Relaxed structures from a DFT study of interstitial H in a stack of amorphous Al2O3 between TiN(001) electrodes with 5.2 more O per nm²

They can include metastable forms and reference structures, such as a clean host or a free molecule. Learned potentials proposed many of the starting structures, and made any amorphous part.

A periodic cell (Al68HN65O114Ti65), relaxed in r2SCAN:
313
Lattice="10.79 0 0 0 10.79 0 0.1492 -0.0123 27.499" pbc="T T T"
Ti 8.826 4.144 0.001
N 0.967 0.54 0.131
N 5.144 1.318 0.144
N 9.306 2.174 0.124
N 2.664 2.978 0.141
N 6.796 3.822 0.134
N 0.168 4.607 0.097
Ti 2.305 5.025 0.069
N 4.324 5.461 0.091
N 8.481 6.351 0.108
Ti 10.625 6.846 0.077
Ti 8.065 8.493 0.051
N 7.626 10.459 0.139
N 1.832 7.157 0.23
N 5.936 7.953 0.184
N 10.111 8.841 0.18
N 3.487 9.616 0.195
N 8.876 4.23 2.124
N 9.704 0.099 2.2
Ti 0.972 0.536 2.227
N 3.067 0.918 2.205
Ti 5.142 1.348 2.205
N 7.213 1.747 2.192
Ti 9.295 2.133 2.212
N 0.583 2.574 2.18
Ti 2.687 2.968 2.224
N 4.727 3.401 2.226
Ti 6.77 3.787 2.211
Ti 0.182 4.604 2.192
N 2.247 5.054 2.183
Ti 4.321 5.461 2.239
N 6.386 5.898 2.168
Ti 8.454 6.313 2.172
N 10.544 6.732 2.179
N 3.892 7.553 2.217
Ti 5.91 7.983 2.202
N 8.036 8.396 2.184
N 1.405 9.239 2.217
Ti 3.472 9.645 2.234
N 5.549 10.057 2.2
Ti 7.625 10.495 2.233
Ti 1.859 7.161 2.251
Ti 10.135 8.861 2.258
N 8.541 6.258 4.232
Ti 9.702 0.101 4.335
N 0.988 0.502 4.33
N 5.14 1.331 4.327
Ti 7.217 1.748 4.343
N 9.295 2.159 4.322
Ti 0.58 2.579 4.348
N 2.653 2.993 4.33
N 6.797 3.83 4.328
Ti 8.88 4.227 4.309
N 0.165 4.648 4.314
Ti 2.232 5.068 4.31
N 4.32 5.479 4.349
Ti 6.404 5.908 4.34
Ti 10.544 6.721 4.295
N 1.819 7.143 4.349
N 5.888 8.026 4.26
Ti 8.028 8.373 4.328
Ti 1.406 9.215 4.336
N 3.475 9.636 4.333
Ti 5.548 10.06 4.341
N 7.634 10.457 4.337
Ti 3.066 0.914 4.351
Ti 4.735 3.397 4.365
Ti 3.878 7.562 4.364
N 10.111 8.808 4.352
H 7.226 7.143 5.377
Ti 0.984 0.484 6.442
Ti 5.147 1.321 6.43
Ti 9.307 2.139 6.436
Ti 2.638 2.986 6.434
Ti 0.158 4.681 6.422
Ti 8.464 6.365 6.425
N 10.518 6.737 6.444
Ti 6.016 7.964 6.422
Ti 3.469 9.622 6.427
N 9.716 0.089 6.468
N 3.066 0.91 6.488
N 7.224 1.739 6.479
N 0.575 2.584 6.489
N 4.717 3.397 6.5
Ti 6.801 3.822 6.465
N 8.878 4.248 6.472
N 2.221 5.066 6.484
Ti 4.292 5.48 6.482
Ti 1.773 7.145 6.462
N 3.9 7.554 6.497
Ti 10.114 8.809 6.485
N 1.399 9.216 6.477
N 5.565 10.039 6.469
Ti 7.658 10.451 6.451
N 6.342 5.83 6.559
N 8.091 8.46 6.589
N 1.027 0.507 8.495
N 5.13 1.319 8.494
N 9.315 2.167 8.484
N 2.646 2.972 8.512
N 6.816 3.802 8.51
N 4.298 5.487 8.536
N 8.451 6.337 8.509
N 1.784 7.131 8.489
N 5.987 7.973 8.509
N 3.485 9.62 8.501
N 0.137 4.682 8.563
N 10.108 8.811 8.554
N 7.644 10.475 8.556
Ti 3.06 0.874 8.703
Ti 7.238 1.693 8.691
Ti 0.601 2.573 8.695
Ti 4.665 3.329 8.666
Ti 8.906 4.229 8.661
Ti 6.46 5.942 8.69
Ti 3.919 7.595 8.672
Ti 2.161 5.109 8.765
Ti 1.409 9.186 8.822
Ti 5.542 10.038 8.756
Ti 9.772 0.108 8.9
Ti 8.013 8.458 8.857
Ti 10.432 6.768 8.994
O 7.181 1.937 10.479
O 4.844 3.599 10.51
O 2.492 5.176 10.53
O 6.283 5.588 10.505
O 3.918 7.314 10.54
O 1.576 8.99 10.527
O 5.498 9.944 10.547
O 10.016 0.182 10.575
O 3.116 0.921 10.615
O 0.577 2.631 10.6
O 8.65 4.137 10.551
O 10.121 6.898 10.709
Al 6.766 3.783 10.841
Al 4.407 5.527 10.772
O 7.882 8.53 10.793
Al 10.004 3.462 11.507
Al 1.974 1.908 11.64
Al 2.641 8.099 11.586
Al 4.369 0.151 11.759
Al 9.232 7.965 11.841
Al 6.837 9.636 11.941
Al 7.333 1.478 12.25
O 2.677 3.379 12.262
Al 1.913 4.997 12.307
Al 10.097 0.075 12.406
O 9.092 2.257 12.446
O 3.59 9.387 12.367
O 8.266 10.667 12.376
O 5.983 0.328 12.52
O 6.386 3.108 12.512
O 0.162 4.559 12.476
O 4.467 5.243 12.517
O 10.43 9.087 12.531
O 1.976 6.795 12.555
O 1.033 0.886 12.7
Al 4.497 3.323 12.71
O 4.019 1.49 12.955
O 6.045 8.57 13.226
O 8.61 7.77 13.518
Al 4.395 8.766 13.815
Al 9.296 2.461 14.203
Al 10.412 8.337 14.164
O 10.03 0.552 14.254
O 8.949 4.25 14.318
O 1.923 4.954 14.313
Al 4.824 5.643 14.282
Al 10.777 4.649 14.361
O 10.703 6.548 14.449
Al 1.953 6.86 14.444
O 3.833 7.183 14.392
O 1.465 8.63 14.412
Al 0.974 1.265 14.497
O 4.422 3.871 14.507
O 6.55 6.118 14.506
Al 7.116 7.958 14.522
O 0.174 2.841 14.613
Al 4.032 1.057 14.682
O 2.578 2.008 14.916
O 3.841 10.068 14.927
O 7.991 1.604 15.02
Al 2.81 3.7 15.256
Al 7.817 5.148 15.275
O 7.405 9.706 15.312
Al 8.848 10.701 15.409
O 9.87 9.081 15.688
Al 2.264 9.54 15.651
O 1.331 0.185 15.903
O 5.205 1.488 15.931
Al 6.749 2.282 15.985
O 1.525 6.84 16.215
O 6.082 7.964 16.191
O 6.959 3.983 16.273
O 8.679 6.342 16.312
Al 10.537 6.459 16.281
O 10.701 4.721 16.364
O 4.361 5.545 16.507
O 2.351 3.705 17.009
Al 6.898 9.358 16.974
Al 5.452 6.68 17.17
O 2.786 8.823 17.204
O 8.893 0.113 17.252
Al 0.615 3.64 17.511
Al 9.798 9.248 17.475
Al 1.318 0.698 17.649
O 10.807 1.97 17.566
O 6.959 1.907 17.741
O 3.28 0.873 17.818
Al 5.088 1.433 17.823
Al 1.719 7.434 17.823
Al 3.606 4.693 17.881
O 10.519 7.473 17.852
Al 8.273 6.741 17.999
O 8.142 8.516 17.952
O 0.551 9.895 18.038
O 5.661 10.199 17.997
Al 6.86 3.847 18.146
O 6.732 5.866 18.14
O 4.861 3.34 18.173
Al 4.132 9.247 18.211
Al 9.005 1.681 18.27
O 8.719 3.537 18.37
O 2.356 5.896 18.496
O 4.714 7.59 18.502
O 0.376 3.97 19.321
O 9.18 6.162 19.468
O 1.468 0.724 19.556
Al 3.199 1.022 19.616
O 1.435 7.862 19.633
O 5.025 1.268 19.747
Al 9.45 4.407 19.694
O 4.321 5.272 19.793
Al 0.938 9.794 19.789
O 3.726 9.902 19.815
O 6.618 3.789 19.904
Al 10.443 7.427 19.889
O 9.201 1.237 20.037
Al 4.849 3.365 20.137
Al 5.276 6.888 20.099
O 9.991 9.208 20.087
O 3.061 2.774 20.183
Al 2.759 6.285 20.177
Al 5.644 10.307 20.237
O 6.205 8.52 20.374
Al 1.525 3.48 20.622
Al 8.828 10.34 21.005
O 3.752 7.466 21.093
O 7.098 0.161 21.177
O 1.86 5.144 21.206
O 8.911 3.901 21.323
O 6.542 6.201 21.276
O 1.664 9.782 21.427
Al 6.902 4.387 21.531
Al 9.638 2.121 21.643
O 10.637 6.856 21.635
Al 3.386 9.171 21.612
Al 6.966 7.856 21.811
O 0.558 2.673 21.852
O 5.339 3.461 21.924
O 4.893 10.099 21.931
O 8.482 8.702 22.037
O 9.889 0.329 22.25
Al 0.931 5.766 22.531
Al 6.03 0.407 22.677
Al 0.659 10.451 22.733
Al 9.744 7.797 22.862
O 7.284 4.631 23.28
O 4.718 1.377 23.434
O 9.032 2.45 23.393
O 1.63 0.92 23.521
Al 4.498 3.324 23.533
O 2.756 3.521 23.458
O 6.41 7.742 23.51
O 0.224 8.873 23.491
O 3.038 9.433 23.475
Al 1.242 2.711 23.612
Al 9.011 4.322 23.625
O 0.137 4.574 23.606
O 2.001 6.721 23.568
O 9.009 6.45 23.721
O 4.684 5.287 23.795
O 7.33 10.637 23.797
Al 3.301 0.375 23.98
Al 6.282 5.954 23.961
Al 1.823 8.372 24.213
Al 8.529 1.078 24.43
Al 3.239 5.857 24.553
Al 6.95 9.054 24.625
O 0.689 2.871 25.432
O 4.871 3.312 25.399
O 9.716 0.252 25.452
O 9.197 4.521 25.517
Al 0.336 4.757 25.493
Al 8.749 6.471 25.509
O 3.777 7.289 25.508
O 7.45 1.816 25.607
O 6.904 6.017 25.613
O 8.226 8.293 25.613
O 5.672 9.717 25.611
O 3.251 0.76 25.665
O 2.138 5.087 25.692
O 10.628 6.553 25.746
O 1.57 9.09 25.745
Ti 4.887 3.359 27.105
Ti 9.858 0.105 27.206
Ti 7.331 1.716 27.33
Ti 0.752 2.512 27.262
Ti 3.984 7.539 27.251
Ti 5.644 10 27.345
Ti 3.234 0.904 27.373
Ti 6.471 5.896 27.454
Ti 1.561 9.258 27.457

A periodic cell (Al68HN65O114Ti65), relaxed in r2SCAN:
313
Lattice="10.79 0 0 0 10.79 0 0.1492 -0.0123 27.499" pbc="T T T"
N 0.975 0.536 0.127
N 5.148 1.314 0.143
N 9.316 2.174 0.118
N 2.672 2.976 0.142
N 6.803 3.821 0.13
N 0.172 4.606 0.101
Ti 2.318 5.028 0.068
N 4.327 5.459 0.089
N 8.484 6.346 0.109
Ti 10.626 6.839 0.077
Ti 8.063 8.483 0.052
N 7.628 10.454 0.125
N 1.839 7.152 0.23
N 5.943 7.952 0.186
N 10.123 8.835 0.175
N 3.495 9.61 0.198
N 8.88 4.232 2.129
N 9.715 0.095 2.192
Ti 0.998 0.53 2.222
N 3.073 0.911 2.2
Ti 5.131 1.346 2.207
N 7.222 1.742 2.176
Ti 9.326 2.133 2.201
N 0.594 2.574 2.175
Ti 2.68 2.964 2.221
N 4.734 3.396 2.236
Ti 6.782 3.809 2.212
Ti 0.172 4.604 2.191
N 2.248 5.054 2.183
Ti 4.338 5.452 2.238
N 6.389 5.893 2.155
Ti 8.454 6.323 2.186
N 10.547 6.732 2.182
N 3.902 7.546 2.225
Ti 5.936 7.962 2.215
N 8.045 8.392 2.167
Ti 10.124 8.86 2.247
N 1.417 9.232 2.217
Ti 3.501 9.641 2.228
N 5.557 10.046 2.203
Ti 7.622 10.463 2.219
Ti 1.863 7.16 2.252
Ti 7.269 1.712 4.225
Ti 9.705 0.096 4.326
N 0.987 0.502 4.32
Ti 3.075 0.901 4.342
N 5.155 1.319 4.332
N 9.304 2.161 4.309
Ti 0.569 2.587 4.339
N 2.66 2.988 4.328
N 6.813 3.816 4.339
Ti 8.868 4.237 4.314
N 0.166 4.653 4.313
Ti 2.251 5.076 4.308
N 4.318 5.474 4.346
Ti 6.378 5.888 4.304
N 8.463 6.317 4.309
Ti 10.552 6.721 4.293
N 1.822 7.14 4.345
N 5.97 7.975 4.327
Ti 8.057 8.404 4.293
N 10.125 8.806 4.341
Ti 1.397 9.201 4.328
N 3.477 9.623 4.331
Ti 5.561 10.055 4.344
N 7.638 10.455 4.325
Ti 4.754 3.391 4.378
Ti 3.877 7.555 4.362
H 6.556 2.197 5.938
Ti 1.009 0.483 6.437
Ti 9.375 2.147 6.424
Ti 2.616 2.996 6.431
Ti 0.146 4.682 6.422
Ti 8.499 6.381 6.425
N 10.53 6.741 6.447
Ti 5.99 7.965 6.424
Ti 3.464 9.605 6.43
Ti 7.65 10.389 6.424
N 9.705 0.086 6.454
N 3.029 0.898 6.499
Ti 4.976 1.24 6.454
N 7.272 1.709 6.515
N 0.581 2.589 6.492
N 4.732 3.398 6.503
Ti 6.835 4.019 6.481
N 8.887 4.258 6.48
N 2.223 5.07 6.482
Ti 4.281 5.486 6.467
N 6.39 5.939 6.488
Ti 1.77 7.144 6.452
N 3.889 7.552 6.499
N 8.051 8.396 6.479
Ti 10.109 8.812 6.465
N 1.391 9.207 6.471
N 5.55 10.035 6.478
N 1.018 0.505 8.5
N 5.118 1.314 8.492
N 9.307 2.166 8.477
N 2.643 2.974 8.518
N 6.821 3.829 8.495
N 4.309 5.496 8.527
N 8.445 6.359 8.517
N 1.78 7.132 8.494
N 5.994 7.976 8.52
N 10.089 8.81 8.54
N 3.473 9.614 8.509
N 7.638 10.465 8.537
Ti 4.664 3.341 8.641
N 0.137 4.687 8.571
Ti 3.041 0.872 8.728
Ti 7.239 1.682 8.72
Ti 0.598 2.577 8.704
Ti 8.902 4.232 8.657
Ti 6.462 5.976 8.722
Ti 3.897 7.589 8.672
Ti 2.156 5.11 8.762
Ti 1.402 9.182 8.823
Ti 5.535 10.033 8.754
Ti 9.77 0.106 8.889
Ti 8.011 8.457 8.894
Ti 10.438 6.774 8.994
O 7.167 1.939 10.489
O 4.855 3.613 10.504
O 2.493 5.178 10.53
O 6.285 5.61 10.519
O 3.914 7.314 10.543
O 1.564 8.99 10.529
O 10.002 0.179 10.569
O 3.107 0.921 10.627
O 0.57 2.632 10.608
O 8.638 4.138 10.556
O 5.505 9.961 10.554
O 10.119 6.906 10.71
Al 4.398 5.526 10.775
O 7.88 8.534 10.804
Al 6.759 3.797 10.855
Al 9.995 3.467 11.509
Al 2.636 8.102 11.585
Al 1.97 1.913 11.651
Al 4.368 0.154 11.765
Al 9.235 7.964 11.851
Al 6.828 9.644 11.952
Al 7.326 1.484 12.272
O 2.672 3.387 12.263
Al 1.905 5.003 12.305
Al 10.091 0.081 12.403
O 9.086 2.259 12.447
O 3.587 9.389 12.366
O 8.259 10.673 12.377
O 5.976 0.333 12.545
O 6.381 3.113 12.521
O 0.155 4.564 12.477
O 4.468 5.245 12.52
O 10.424 9.094 12.537
O 1.972 6.799 12.555
O 1.025 0.888 12.703
Al 4.49 3.33 12.714
O 4.008 1.497 12.953
O 6.041 8.571 13.229
O 8.606 7.771 13.522
Al 4.391 8.767 13.816
Al 9.293 2.463 14.205
Al 10.412 8.342 14.169
O 10.024 0.558 14.256
O 8.947 4.252 14.319
O 1.918 4.957 14.313
Al 4.82 5.644 14.29
Al 10.775 4.652 14.362
O 10.701 6.552 14.45
Al 1.949 6.862 14.445
O 3.828 7.185 14.394
O 1.462 8.633 14.414
Al 0.968 1.266 14.499
O 4.416 3.872 14.51
O 6.547 6.119 14.509
Al 7.112 7.959 14.526
O 0.171 2.844 14.612
Al 4.029 1.06 14.682
O 2.573 2.01 14.916
O 3.837 10.072 14.926
O 7.979 1.606 15.008
Al 2.804 3.702 15.258
Al 7.815 5.15 15.276
O 7.401 9.707 15.312
Al 8.844 10.702 15.409
O 9.867 9.086 15.69
Al 2.262 9.543 15.652
O 1.328 0.188 15.903
O 5.201 1.49 15.93
Al 6.745 2.284 15.983
O 1.523 6.842 16.215
O 6.079 7.967 16.191
O 6.956 3.985 16.273
O 8.677 6.344 16.312
Al 10.535 6.462 16.282
O 10.699 4.723 16.363
O 4.36 5.546 16.506
O 2.349 3.708 17.011
Al 6.895 9.36 16.975
O 8.89 0.116 17.25
Al 5.45 6.682 17.17
O 2.784 8.825 17.203
Al 0.612 3.643 17.512
Al 9.795 9.251 17.477
Al 1.315 0.701 17.65
O 10.804 1.973 17.564
O 6.959 1.907 17.738
O 3.278 0.874 17.817
Al 5.086 1.434 17.822
Al 1.718 7.437 17.824
Al 3.606 4.695 17.883
O 10.516 7.476 17.852
Al 8.271 6.743 18
O 8.14 8.518 17.951
O 0.549 9.897 18.036
O 5.658 10.201 17.997
Al 6.859 3.848 18.145
O 6.729 5.868 18.14
O 4.861 3.339 18.17
Al 4.13 9.248 18.211
Al 9.001 1.683 18.27
O 8.717 3.54 18.368
O 2.353 5.897 18.496
O 4.712 7.591 18.501
O 0.374 3.971 19.321
O 9.179 6.163 19.467
O 1.466 0.725 19.555
Al 3.198 1.023 19.615
O 1.434 7.867 19.631
O 5.024 1.272 19.746
Al 9.448 4.408 19.693
O 4.32 5.272 19.785
Al 0.937 9.795 19.788
O 3.725 9.905 19.814
O 6.618 3.788 19.902
Al 10.442 7.428 19.888
O 9.199 1.239 20.035
Al 4.851 3.357 20.136
Al 5.276 6.887 20.096
O 9.988 9.209 20.083
O 3.06 2.774 20.18
Al 2.76 6.282 20.176
Al 5.644 10.307 20.237
O 6.206 8.52 20.372
Al 1.524 3.48 20.621
Al 8.828 10.341 21.004
O 3.752 7.466 21.09
O 7.098 0.161 21.175
O 1.86 5.143 21.205
O 8.911 3.9 21.321
O 6.542 6.2 21.27
O 1.663 9.783 21.425
Al 6.901 4.387 21.53
Al 9.638 2.121 21.643
O 10.639 6.856 21.633
Al 3.386 9.171 21.61
Al 6.966 7.854 21.808
O 0.558 2.672 21.851
O 5.339 3.459 21.921
O 4.894 10.098 21.929
O 8.482 8.7 22.036
O 9.891 0.329 22.245
Al 0.931 5.765 22.53
Al 6.032 0.405 22.677
Al 0.66 10.451 22.732
Al 9.745 7.796 22.861
O 7.284 4.632 23.278
O 4.719 1.375 23.431
O 9.032 2.449 23.393
O 1.633 0.92 23.519
Al 4.5 3.323 23.531
O 2.758 3.522 23.458
O 6.411 7.74 23.507
O 0.226 8.872 23.489
O 3.038 9.43 23.471
Al 1.244 2.711 23.611
Al 9.012 4.323 23.624
O 0.139 4.571 23.605
O 2.002 6.719 23.567
O 9.015 6.445 23.718
O 4.686 5.284 23.791
O 7.333 10.636 23.796
Al 3.303 0.373 23.977
Al 6.282 5.953 23.964
Al 1.824 8.37 24.209
Al 8.528 1.079 24.434
Al 3.24 5.852 24.552
Al 6.956 9.051 24.623
O 9.722 0.251 25.447
O 0.693 2.871 25.431
O 4.877 3.31 25.397
O 9.199 4.518 25.516
Al 0.339 4.755 25.494
Al 8.751 6.471 25.507
O 3.785 7.282 25.507
O 7.454 1.814 25.614
O 6.907 6.015 25.613
O 8.234 8.289 25.606
O 5.673 9.711 25.605
O 3.256 0.755 25.663
O 2.141 5.085 25.693
O 10.631 6.549 25.745
O 1.582 9.087 25.743
Ti 4.896 3.356 27.103
Ti 9.864 0.099 27.201
Ti 3.994 7.533 27.248
Ti 7.337 1.71 27.34
Ti 0.756 2.509 27.261
Ti 5.657 9.993 27.339
Ti 3.244 0.901 27.37
Ti 8.972 4.134 27.495
Ti 6.481 5.895 27.461
Ti 1.567 9.25 27.455

A periodic cell (Al68HN65O114Ti65), relaxed in r2SCAN:
313
Lattice="10.79 0 0 0 10.79 0 0.1492 -0.0123 27.499" pbc="T T T"
Ti 8.83 4.151 0.001
N 0.968 0.539 0.131
N 5.146 1.319 0.149
N 9.309 2.174 0.123
N 2.666 2.979 0.145
N 6.802 3.821 0.131
N 0.165 4.608 0.099
Ti 2.296 5.029 0.063
N 4.319 5.465 0.09
N 8.473 6.351 0.111
Ti 10.613 6.846 0.082
Ti 8.058 8.482 0.061
N 7.623 10.46 0.136
N 1.828 7.157 0.229
N 5.94 7.951 0.189
N 10.114 8.84 0.179
N 3.489 9.615 0.199
N 8.874 4.232 2.126
N 9.704 0.099 2.196
Ti 0.979 0.531 2.228
N 3.069 0.917 2.207
Ti 5.144 1.337 2.208
N 7.216 1.742 2.19
Ti 9.304 2.134 2.21
N 0.586 2.574 2.181
Ti 2.678 2.969 2.224
N 4.728 3.401 2.241
Ti 6.769 3.787 2.192
Ti 0.173 4.61 2.193
N 2.241 5.058 2.178
Ti 4.319 5.468 2.223
N 6.379 5.891 2.167
Ti 8.452 6.321 2.192
N 10.537 6.736 2.184
N 3.893 7.557 2.219
Ti 5.924 7.981 2.222
N 8.039 8.398 2.176
N 1.408 9.238 2.219
Ti 3.484 9.646 2.235
N 5.553 10.052 2.205
Ti 7.626 10.479 2.228
Ti 1.848 7.167 2.251
Ti 10.123 8.86 2.256
N 6.883 3.768 4.247
Ti 9.711 0.096 4.332
N 0.99 0.507 4.33
N 5.141 1.338 4.329
Ti 7.224 1.734 4.338
N 9.296 2.154 4.316
Ti 0.57 2.582 4.348
N 2.658 2.991 4.333
Ti 8.893 4.235 4.308
N 0.159 4.653 4.321
Ti 2.214 5.07 4.309
N 4.232 5.534 4.27
Ti 6.379 5.877 4.339
N 8.453 6.314 4.319
Ti 10.531 6.723 4.297
N 1.813 7.147 4.345
N 5.971 7.962 4.334
Ti 8.039 8.397 4.304
Ti 1.401 9.218 4.336
N 3.476 9.631 4.339
Ti 5.554 10.042 4.348
N 7.636 10.464 4.337
Ti 3.072 0.905 4.355
Ti 4.751 3.426 4.391
Ti 3.888 7.571 4.364
N 10.118 8.806 4.35
H 5.554 4.643 5.398
Ti 0.979 0.476 6.442
Ti 5.141 1.309 6.442
Ti 9.307 2.145 6.432
Ti 2.637 2.981 6.445
Ti 6.781 3.84 6.449
Ti 0.156 4.679 6.427
Ti 8.487 6.355 6.439
N 10.527 6.735 6.449
Ti 6.003 7.984 6.439
Ti 3.474 9.629 6.432
Ti 7.654 10.441 6.439
N 9.707 0.083 6.465
N 3.057 0.902 6.494
N 7.218 1.741 6.473
N 0.573 2.58 6.49
N 8.874 4.244 6.476
N 2.23 5.064 6.481
Ti 4.314 5.468 6.467
N 6.442 5.969 6.548
Ti 1.771 7.144 6.459
N 3.901 7.55 6.496
N 8.054 8.398 6.484
Ti 10.11 8.804 6.473
N 1.398 9.213 6.476
N 5.561 10.041 6.48
N 4.669 3.323 6.574
N 1.02 0.501 8.496
N 5.13 1.307 8.507
N 9.308 2.164 8.483
N 2.633 2.967 8.526
N 6.817 3.807 8.497
N 4.306 5.489 8.521
N 8.456 6.349 8.522
N 1.786 7.13 8.488
N 5.997 7.978 8.525
N 10.092 8.805 8.543
N 3.482 9.614 8.506
N 7.644 10.461 8.546
N 0.137 4.682 8.566
Ti 3.051 0.867 8.706
Ti 7.237 1.694 8.687
Ti 0.598 2.57 8.702
Ti 4.657 3.319 8.669
Ti 8.903 4.222 8.658
Ti 6.469 5.957 8.696
Ti 3.914 7.591 8.667
Ti 2.163 5.106 8.761
Ti 1.408 9.182 8.819
Ti 5.543 10.038 8.762
Ti 9.767 0.104 8.894
Ti 8.008 8.451 8.893
Ti 10.434 6.768 8.997
O 7.175 1.938 10.477
O 4.846 3.605 10.525
O 2.496 5.179 10.527
O 6.286 5.592 10.506
O 3.919 7.313 10.538
O 1.569 8.986 10.524
O 10.009 0.174 10.57
O 3.112 0.917 10.617
O 0.573 2.627 10.605
O 8.646 4.135 10.552
O 5.506 9.95 10.557
O 10.123 6.902 10.714
Al 6.765 3.784 10.845
Al 4.409 5.528 10.776
O 7.882 8.526 10.805
Al 10 3.462 11.507
Al 1.977 1.908 11.645
Al 2.641 8.099 11.581
Al 4.369 0.152 11.759
Al 9.237 7.961 11.852
Al 6.831 9.64 11.953
Al 7.33 1.481 12.25
O 2.672 3.385 12.261
Al 1.908 5.001 12.302
Al 10.095 0.078 12.403
O 9.091 2.255 12.446
O 3.589 9.386 12.364
O 8.262 10.669 12.373
O 5.979 0.332 12.538
O 6.389 3.11 12.517
O 0.157 4.562 12.475
O 4.469 5.25 12.521
O 10.428 9.09 12.537
O 1.975 6.798 12.554
O 1.03 0.886 12.7
Al 4.496 3.33 12.701
O 4.011 1.495 12.946
O 6.044 8.57 13.231
O 8.608 7.771 13.525
Al 4.392 8.766 13.814
Al 9.295 2.461 14.203
Al 10.415 8.342 14.17
O 10.029 0.552 14.254
O 8.949 4.251 14.318
O 1.919 4.955 14.311
Al 4.822 5.643 14.289
Al 10.777 4.651 14.359
O 10.703 6.551 14.45
Al 1.952 6.861 14.443
O 3.83 7.185 14.395
O 1.465 8.631 14.415
Al 0.972 1.264 14.496
O 4.419 3.87 14.504
O 6.548 6.12 14.511
Al 7.114 7.959 14.528
O 0.174 2.842 14.611
Al 4.035 1.061 14.674
O 2.577 2.006 14.912
O 3.84 10.072 14.923
O 7.994 1.605 15.026
Al 2.806 3.697 15.249
Al 7.817 5.149 15.276
O 7.406 9.708 15.315
Al 8.85 10.703 15.413
O 9.871 9.084 15.693
Al 2.266 9.544 15.651
O 1.33 0.187 15.903
O 5.204 1.49 15.928
Al 6.748 2.283 15.985
O 1.525 6.839 16.215
O 6.083 7.967 16.194
O 6.959 3.984 16.274
O 8.679 6.343 16.314
Al 10.538 6.46 16.282
O 10.7 4.721 16.363
O 4.364 5.546 16.503
O 2.351 3.706 17.004
Al 6.9 9.361 16.978
Al 5.453 6.681 17.171
O 2.789 8.823 17.201
O 8.893 0.113 17.256
Al 0.615 3.64 17.51
Al 9.799 9.249 17.48
Al 1.318 0.699 17.649
O 10.806 1.971 17.566
O 6.957 1.908 17.741
O 3.28 0.875 17.817
Al 5.086 1.435 17.822
Al 1.722 7.435 17.822
Al 3.606 4.693 17.875
O 10.521 7.473 17.853
Al 8.273 6.741 18
O 8.144 8.516 17.955
O 0.555 9.894 18.037
O 5.662 10.2 18
Al 6.86 3.847 18.146
O 6.731 5.866 18.142
O 4.86 3.341 18.171
Al 4.133 9.247 18.211
Al 9.005 1.682 18.271
O 8.718 3.538 18.37
O 2.358 5.895 18.495
O 4.712 7.589 18.503
O 0.376 3.97 19.321
O 9.181 6.162 19.467
O 1.468 0.725 19.556
Al 3.199 1.023 19.615
O 1.438 7.863 19.631
O 5.025 1.271 19.746
Al 9.45 4.408 19.693
O 4.322 5.273 19.793
Al 0.941 9.794 19.788
O 3.725 9.904 19.814
O 6.618 3.789 19.903
Al 10.445 7.427 19.886
O 9.202 1.239 20.037
Al 4.849 3.365 20.137
Al 5.277 6.888 20.099
O 9.993 9.21 20.082
O 3.061 2.774 20.182
Al 2.761 6.284 20.176
Al 5.646 10.309 20.235
O 6.206 8.52 20.372
Al 1.525 3.481 20.622
Al 8.83 10.341 21.004
O 3.753 7.467 21.093
O 7.099 0.162 21.175
O 1.86 5.145 21.205
O 8.912 3.901 21.323
O 6.542 6.202 21.276
O 1.665 9.782 21.426
Al 6.901 4.387 21.531
Al 9.64 2.12 21.643
O 10.639 6.859 21.633
Al 3.388 9.171 21.612
Al 6.968 7.858 21.809
O 0.559 2.673 21.853
O 5.338 3.461 21.923
O 4.894 10.1 21.928
O 8.484 8.703 22.034
O 9.892 0.328 22.248
Al 0.931 5.769 22.529
Al 6.032 0.406 22.676
Al 0.662 10.451 22.734
Al 9.746 7.8 22.86
O 7.284 4.631 23.279
O 4.719 1.376 23.434
O 9.033 2.449 23.392
O 1.633 0.92 23.522
Al 4.5 3.324 23.532
O 2.757 3.522 23.459
O 6.41 7.745 23.508
O 0.227 8.873 23.491
O 3.04 9.433 23.474
Al 1.244 2.71 23.613
Al 9.011 4.321 23.621
O 0.136 4.576 23.603
O 2.002 6.723 23.566
O 9.009 6.452 23.715
O 4.685 5.288 23.793
O 7.331 10.636 23.796
Al 3.304 0.374 23.984
Al 6.282 5.956 23.956
Al 1.826 8.372 24.215
Al 8.53 1.077 24.431
Al 3.239 5.857 24.552
Al 6.953 9.055 24.628
O 0.689 2.874 25.431
O 4.871 3.314 25.401
O 9.716 0.252 25.453
O 9.196 4.524 25.514
Al 0.332 4.759 25.489
Al 8.751 6.477 25.502
O 3.773 7.289 25.509
O 7.448 1.816 25.605
O 6.903 6.018 25.609
O 8.229 8.293 25.611
O 5.672 9.715 25.612
O 3.254 0.762 25.667
O 2.135 5.088 25.688
O 10.626 6.553 25.747
O 1.576 9.096 25.745
Ti 4.885 3.36 27.106
Ti 9.857 0.101 27.208
Ti 7.334 1.713 27.329
Ti 0.75 2.509 27.262
Ti 3.984 7.538 27.252
Ti 5.65 9.994 27.347
Ti 3.237 0.903 27.376
Ti 6.482 5.911 27.45
Ti 1.56 9.254 27.458
